DFT results

reaction 3 MoO2Cl2(g) → Mo(s) + 2 MoOCl3(g) + 2 O2(g) | ωB97M(2) with measured sublimation enthalpies (remark: the same calculation in ωB97M-V missed its lab check) | 298 K reaction enthalpy: 9.83 eV
unsupported (110) nanosheet comprising 8 cationic layers of m-HfO2 (P21/c), in-plane lattice constants optimized, areas taken before relaxation, unpassivated | one-shot HSE06 on r²SCAN+rVV10 orbitals and geometries (remark: this method missed its lab check; the k-mesh can miss a band edge) | average bulk-referenced IP of the two surfaces: 6.97 eV
gas-phase reaction [Ag(OMe)]2 → 2 Ag(OMe) | CCSD(T)//PBE0-D3(BJ) (remark: not checked against measurements) | Δ_dissH(298 K): 178.1 kJ mol⁻¹
wurtzite-structure GaN containing 12.5 at.% zinc and 4.17 at.% tungsten relative to total cations, zero stress, one Ga40Zn6W2N48 special quasirandom structure (SQS), single-domain | PBEsol (remark: the same calculation in r2SCAN+rVV10 missed its lab check) | piezoelectric charge constant d33: 3.3 pm/V | piezoelectric charge constant d31: -1.6 pm/V | piezoelectric charge constant d15: -3.0 pm/V | effective d33,f of a film clamped by its substrate, along c: 2.33 pm/V
180° domain wall on (100) in ferroelectric orthorhombic Pca2_1 HfO2 with F substituted for O at the wall, with the tetragonal pattern reversed and the polar layers in register, charge +1, defect at (0.25, 0.75, 0.25) of the non-polar parent's cell, 3-fold O site, one defect per 51 Å² of wall | r²SCAN+rVV10 (remark: not checked against measurements; the wall slides freely from some places; uncorrected for its images' field, which can attract the wall) | E_bind (defect–wall, positive when attractive): 0.296 eV
interstitial molecular N2 in low-density amorphous InGaZnO4 (ρ = 4.75 g/cm³), relative to N2 gas with EF at the conduction band minimum, for a void-adjacent site whose q = 0 configuration is molecular N2 with neither N metal-bound | HISS (remark: a learned potential made the glass; not checked against measurements; without dispersion; one site in one model) | defect formation energy, q = 0: -0.05 eV
MoO2Br2 [Cc] | RPBE//rev-vdW-DF2 (remark: not checked against measurements; has imaginary modes) | harmonic ΔGf(200 °C) with respect to Mo(s), O2(g, 1 bar) and Br2(g, 1 bar): -0.899 eV/atom | harmonic ΔGf(300 °C) with respect to Mo(s), O2(g, 1 bar) and Br2(g, 1 bar): -0.834 eV/atom | harmonic ΔGf(400 °C) with respect to Mo(s), O2(g, 1 bar) and Br2(g, 1 bar): -0.770 eV/atom
N on O's site in amorphous In-Ga-Zn oxide (In:Ga:Zn = 2:1:1), at an O site originally bonded to In at 2.10 Å, In at 2.17 Å, In at 2.19 Å, In at 2.38 Å, Fermi level at the conduction band minimum, against ½N2 and ½O2 | r²SCAN (remark: a learned potential made the glass; not checked against measurements, and a related check on crystals missed; one site in one model) | defect formation energy, q = -1: 3.81 eV
breakdown of COH already adsorbed on Al-terminated Al3Ti(110) into OH* and adsorbed C | harmonic transition-state theory on RPBE//rev-vdW-DF2 (remark: a lower minimum than the products' lies just after the saddle) | common logarithm of the rate constant of the back reaction in s⁻¹ per site, at 300 °C and unit coverages: -1.5
2H-tungsten diselenide, interstitial P atom | r²SCAN+rVV10 | Bader charge of the P atom in charge state +1: -0.31 e | Bader charge of the P atom in charge state 0: -0.33 e | Bader charge of the P atom in charge state -1: -0.30 e
gaseous CH2ICHO, 10 Pa mixed with 100 Pa of N2 | unimolecular rate theory on CCSD(T)//PBE0-D3(BJ) (remark: the same calculation in ωB97M-V missed its lab check on main-group rates; faster routes may be missing) | common logarithm of the upper bound to the total one-step unimolecular thermal decomposition rate in s⁻¹ at 100 °C: -12.9 | common logarithm of the upper bound to the total one-step unimolecular thermal decomposition rate in s⁻¹ at 200 °C: -7.4 | common logarithm of the upper bound to the total one-step unimolecular thermal decomposition rate in s⁻¹ at 300 °C: -3.8 | common logarithm of the upper bound to the total one-step unimolecular thermal decomposition rate in s⁻¹ at 400 °C: -1.4 | conservative (lower-bound) decomposition temperature, total one-step unimolecular rate of 0.01 s⁻¹: 370 °C
P at an interstitial site in the Σ3(111)[1-10] symmetric tilt grain boundary of bcc W, boundary decorated with one P atom per 0.17 nm², elongated along its normal at 0 K with the cross-section held fixed, bicrystal cell of 30 sites, smallest width 4.5 Å, interboundary distance 14 Å, strain computed from the undecorated bicrystal's length | r²SCAN (remark: not fully relaxed) | maximum void radius under 15% tensile strain, atomic radii not subtracted: 2.5 angstrom | largest lateral slip between neighbouring atoms (at 15% strain): 1.4 Å
Rh (rhodium) [Fm-3m], Ti dissolved | PBEsol on r²SCAN geometries (remark: the same calculation in r2SCAN missed its lab check on differences between solutes) | equilibrium Ea for diffusion via vacancies, from the ground-state site: 4.21 eV
reaction Al(CH3CH(CH2)CH3)* + H* → Al* + CH3CH(CH3)CH3* on Al-terminated θ-CuAl2(001) | RPBE//rev-vdW-DF2 (remark: this method puts whole depositions too far uphill) | reaction energy with each species adsorbed separately: -0.58 eV
the reaction Mo(OH)* → MoO* + H* on Si-terminated hexagonal MoSi2(10-11) | harmonic transition-state theory on RPBE//rev-vdW-DF2 | log10 k_fwd (s⁻¹) at 200 °C: 2.9 | log10 k_fwd (s⁻¹) at 300 °C: 4.5 | log10 k_fwd (s⁻¹) at 400 °C: 5.7 | common logarithm of the rate constant of the back reaction in s⁻¹ per site, at 300 °C and unit coverages: 5.3
single Cu atom on free-standing monolayer 1H-WSe2 with one Se of the top layer substituted by O | rev-vdW-DF2 on r²SCAN+rVV10 geometries (remark: the same calculation in r2SCAN+rVV10 missed its lab check) | −ΔE_ads at the most stable site, relative to the free atom: 1.00 eV | transition-state energy for penetration relative to the free atom: 1.64 eV | energy at the most stable site relative to an adatom on the pristine sheet: -0.01 eV | transition-state energy for passing through the sheet, relative to an adatom on the pristine sheet: 2.62 eV
gas-phase dissociative ionization e⁻ + Nb(NtBu)F2 → Nb(NtBu)F + F⁺ + 2 e⁻ | PBE0-D3(BJ)//ωB97X-D3(BJ) (remark: not checked against measurements) | thermochemical threshold at 0 K: 23.71 eV
reaction RuO2(OH)2(g) + e⁻ → RuO2(OH)⁺(g) + OH⁻(g) + e⁻ | B2GP-PLYP-D3(BJ)//ωB97X-D3(BJ) (remark: not checked against measurements) | thermochemical threshold at 0 K: 10.82 eV
SeCl2⁻ + O dissociation channel of electron attachment to an isolated SeOCl2 molecule | ωB97M-V//ωB97X-D3(BJ) (remark: not checked against measurements) | thermochemical threshold at 0 K: 1.14 eV
NiAl [Pm-3m], in tension along [111], other stresses relaxed | r²SCAN | d(Ni–Al) of the most stretched bond at tensile strain ε = 12.5%: 2.787 angstrom
fluorinated (0001)-oriented alpha-phase Al2O3, fluorine areal density 15.3×10¹⁴ cm⁻², reaction AlI* + 2 F* → Al vacancy + AlF2I(g) at a top Al atom (originally bonded to 3 O and 3 F), A = 1.37 nm² per surface cell | rev-vdW-DF2//r²SCAN+rVV10 (remark: not checked against measurements) | E_des of the etch product: 2.51 eV
the reaction iPr-amd* + NH3* → HiPr-amd* + NH2* on Cu(111), HiPr-amd: N,N'-diisopropylacetamidine, iPr-amd: N,N'-diisopropylacetamidinate | r²SCAN+rVV10//rev-vdW-DF2 (remark: the same calculation in rev-vdW-DF2 missed its lab check) | activation energy relative to the separately adsorbed reactants: 0.87 eV
methylated amorphous SiO2 with 2.8 × 10¹⁴ Si-CH3/cm² and 1.4 × 10¹⁴ OH/cm² (SiOCH model), reaction O-H* + SiMe3(NMe2) → O-SiMe3* + HNMe2 (SiMe3(NMe2) = (dimethylamino)trimethylsilane), slab cell with a surface area of 1.45 nm² | r²SCAN+rVV10 (remark: one patch of a glass that a learned potential made; the slab may have a lower form) | dTS(H–N) of the bond formed in the reaction: 1.05 angstrom | dTS(Si–O) of the bond formed in the reaction: 2.31 angstrom | dTS(O–H) of the bond cleaved in the reaction: 1.65 angstrom | dTS(Si–N) of the bond cleaved in the reaction: 1.90 angstrom | lower limit of the transition-state imaginary frequency: 86 1/cm | ΔZPE‡ relative to the separated reactants: 0.12 eV
LaCl3 (10-10), reaction La* + 3 Cl* + pyridine(g) → La vacancy + LaCl3(py)(g) (py = pyridine) at a top La atom (originally bonded to 8 Cl), A = 1.96 nm² per surface cell | HSE06-D3(BJ)//r²SCAN+rVV10 (remark: not checked against measurements) | overall reaction energy, normalized per atom removed: 3.69 eV
gas-phase reaction Ni(dmp)2 → Ni(dmp) + dmp, dmp: 3-dimethylaminopropyl | PBE0-D3(BJ) (remark: not checked against measurements) | DH_298 (bond dissociation enthalpy): 282.1 kJ mol⁻¹ | reaction entropy at 298 K and 1 bar: 254 J/(mol K)
Ta(NH)Br* dissociation to TaNBr* + H* over ε-TaN(10-11) with N termination | RPBE//rev-vdW-DF2 | Ea from the adsorbed reactant: 0.97 eV
Ce_Hf defect at the head-to-tail 90° (011) domain wall in Pca21 HfO2, twin law (a,b,c) → (a,c,b), defect of charge 0 at (0, 0, 0) in the nonpolar parent-phase cell, 1 defect/74 Å² of wall | PBEsol on r²SCAN+rVV10 geometries (remark: not checked against measurements) | absolute domain-to-domain energy difference of the defect: 0.001 eV
HfO2:Ce (Pca2₁, Ce on 6.25% of cation sites), ε = +2% (biaxial), (111) film, Hf30Ce2O64 SQS supercell, uniform P reversal, oxygen moving across the cation planes via a Pbcm structure | r²SCAN+rVV10 | transition-state cell volume normalised by the number of cation sites: 33.76 Å³ | calculated E_gap (at the transition state): 2.25 eV
neutral Rb atom interacting with a neutral Sn atom in vacuum, lowest-energy electronic solution found, vs. two non-interacting atoms | scalar-relativistic PBE0 (remark: not checked against measurements) | interaction energy at a separation of 0.7 Å: 937.1 eV | interaction energy at a separation of 0.8 Å: 569.5 eV | interaction energy at a separation of 0.9 Å: 352.3 eV | interaction energy at a separation of 1 Å: 226.3 eV | interaction energy at a separation of 1.1 Å: 150.6 eV | interaction energy at a separation of 1.2 Å: 102.8 eV
bare TiN(100), O atom (in OH; bonded to H, and to Ti of the surface; donating an H bond to O) of reacted MeSO3H (split into CH3O2S (on Ti) and OH (on Ti)), coverage 0.86 per nm² | r²SCAN ΔSCF on r²SCAN+rVV10 geometries (remark: not checked against measurements; other products may be lower) | core-level O 1s binding-energy shift (relative to O bonded to H and S in gaseous MeSO3H, after adding the adsorbate-free surface's work function): -6.73 eV | initial-state part of the O 1s shift (relative to O bonded to H and S in gaseous MeSO3H, after adding the adsorbate-free surface's work function): -3.46 eV | final-state (screening) part of the O 1s shift (relative to O bonded to H and S in gaseous MeSO3H, after adding the adsorbate-free surface's work function): -3.27 eV
gas-phase reaction GeMe3Br → GeMe3 + Br | a collision-limit estimate on PBE0-D3(BJ) (remark: not checked against measurements) | upper-bound log10 k(p→∞) at 200 °C, with k in s⁻¹: -24.3 | upper-bound log10 k(p→∞) at 300 °C, with k in s⁻¹: -17.2 | upper-bound log10 k(p→∞) at 400 °C, with k in s⁻¹: -12.2
4H-silicon carbide [P6_3mc], Cu substituting for C, 4H, C(k) site, q = +3, off-center Cu, no phonon-carrier scattering, n_def = 1×10²⁰ cm⁻³, orientational average | r²SCAN + T-matrix and Boltzmann transport (remark: this method missed its lab check on dopants that give free carriers; may not be converged in the phonon mesh) | phonon thermal conductivity at room temperature with the defect's mass mismatch but unchanged force constants: 217 W/m·K